First-principles data

At the r²SCAN+D3(BJ) level, a two-dimensional crystal of BeSiCS (remark: doubtful) shows an electron affinity (EA) of 4.31 eV.
At the HSE06@PBE level, the (110) surface of rock-salt magnesium sulfide (Fm-3m) (11.0 Å thick film) shows an electron affinity (EA) of 3.00 eV.
At the GGA-PBEsol level, a two-dimensional crystal of Sb2AsPO8 (remark: doubtful) shows an electron affinity (EA) of 3.16 eV.
According to GGA-PBE, the (110) surface of chalcopyrite ZnSiP2 (I-42d) (7.6 Å film) has an electron affinity (EA) of 4.57 eV.
At the rev-vdW-DF2 level, a two-dimensional crystal of 2H-tungsten ditelluride (P63/mmc) (3 monolayers) shows an electron affinity (EA) of 3.92 eV.
At the GGA-PBEsol level, the (010) surface of In3Al2P4Sb (Cm) (6.2 Å thick film) shows an electron affinity (EA) of 4.77 eV.
According to DFT-LDA, a two-dimensional crystal of SbVC2 (R3m) (1-layer) (remark: doubtful) has an electron affinity (EA) of 5.73 eV.
According to PBE0@PBE, the (001) surface of yttrium niobate (P2/c) (10.5 Å thick film) has an electron affinity (EA) of 2.53 eV.